Simulation summary

compound	space group	system	theory	remark	result
the reaction IrCl(CO)2* → Ir(CO)2* + Cl* on Al/Ir-terminated IrAl(110)	-	-	RPBE//rev-vdW-DF2	this method puts whole depositions too far uphill	reaction energy at infinite separation of the adsorbed species -0.42 eV
isolated system of one neutral oxygen atom and one neutral magnesium atom	-	lowest state found, head-on (180° c.m. scattering), c.m. energies	scalar-relativistic r2SCAN	not checked against measurements	internuclear separation at closest approach for E = 1000 eV 0.3028 angstrom; internuclear separation at closest approach for E = 3000 eV 0.1723 angstrom
gaseous FeH2⁺	-	quartet, rearranged, cation of: iron dihydride	ωB97X-D3(BJ)	-	minimum Fe-H distance 1.866 angstrom; H-Fe-H bond angle 24 °
N interstitial in a TiN(001)/monoclinic ZrO₂(010)/TiN(001) stack	-	interface 1, 2.0 Å from the electrode's surface plane, 9.2×10¹³ /cm²	LAK	one site in one model; the defect moves or rebonds away from this site	Bader electron transfer from the defect to the electrode -1.15; Bader charge of the N atom -1.69 e
rutile-type TiO₂–HfO₂ superlattice with (100) interfaces	-	1/3 cation-layer period, stress-free, P2 symmetry	HSE06 on r2SCAN+rVV10 geometries	not checked against measurements	calculated band gap 4.59 eV
atomic Cl adsorbed on AlN(10-10), with one F on each top Al and one H on each top N	-	at an adsorbate coverage of 1.08 per square nanometre	r2SCAN+rVV10	-	shortest N-H···Cl hydrogen bond length, from surface H to acceptor Cl 2.59 angstrom
ion-pair production in the gas phase (e + NI₃ → NI₂⁺ + I⁻ + e)	-	-	PBE0-D3(BJ)//ωB97X-D3(BJ)	not checked against measurements; a ground state's spin is unsure	thermodynamic threshold energy at 0 K 6.75 eV
NH₂/NH-terminated β-Si₃N₄(0001) (6.0 and 6.0 nm⁻², respectively)	-	recoil ejection of NH from the surface, single 11.26 eV recoil event, entire NH fragment knocked perpendicularly away from the surface, initially held by 2 N–Si bonds with its N atom 2.35 Å lower than the highest atom, lateral cell area 1.50 nm², 0 K	r2SCAN molecular dynamics	-	magnetic moment summed over the atomic spheres of the NH at 71.56 fs 1.11 μ_B; magnetic moment summed over the atomic spheres of the NH at 98.56 fs 1.25 μ_B; magnetic moment summed over the atomic spheres of the NH at 124.04 fs 1.26 μ_B
InGaZnO4	P2/m	Hf on In's site next to Li on Zn's site, with its cations ordered, in its lowest form at each charge	HSE06	the pair may not be bound; not checked against measurements	(2+/+) level relative to the valence band maximum 0.11 eV; pressure coefficient of the (+2/+1) charge transition level with respect to the valence band edge -29 meV/GPa; rate of change with pressure of EC − ET for the (+2/+1) level 52 meV/GPa
atomic Br adsorbed on Si-terminated C54-TiSi2(111) precovered with 8.8 Si per nm²	-	1.36 nm² cell	optB88-vdW//rev-vdW-DF2	the same calculation in rev-vdW-DF2 missed its lab check on clean surfaces	adsorption energy, with more negative values meaning stronger binding -2.73 eV; change in adsorption energy relative to the clean surface (positive = weaker binding) 0.11 eV
the gas-phase dissociative electron attachment e⁻ + MoO2Cl → MoO2 + Cl⁻	-	-	B2GP-PLYP-D3(BJ)//ωB97X-D3(BJ)	not checked against measurements	thermodynamic threshold energy at 0 K 1.12 eV
non-crystalline SiO₂ with 4.1 surface OH groups per square nanometer	-	reaction Ru(chd)(CO)3 → Ru(chd)(CO)2* + CO (Ru(chd)(CO)3 = tricarbonyl(1,3-cyclohexadiene)ruthenium) at a full inhibitor layer of acetic acid (bound by AcOH + OH* → C2H3O2* + H2O; 3.4 per nm²), less one molecule per cell,, 1.45 nm² periodic slab model	rev-vdW-DF2//r2SCAN+rVV10	not checked against measurements; one patch of a glass that a learned potential made; the slab has a lower form	ΔE‡ relative to the separated reactants 1.05 eV; activation barrier relative to the adsorbed state 1.62 eV; ΔETS, inhibited minus uninhibited surface, each at its best site 0.06 eV; reaction energy before product desorption, relative to the separated reactants 0.90 eV; overall energy change of reaction from isolated reactants to isolated products 1.04 eV